Simulation summary

(01-2) Hf14 O32 W1 Zr1 surface (P1) by r2SCAN => surface energy per unit area 1.54 J m-2
(110) O3 Sr2 Zn1 surface (Cmc21) by r2SCAN => surface energy per unit area 0.73 J m-2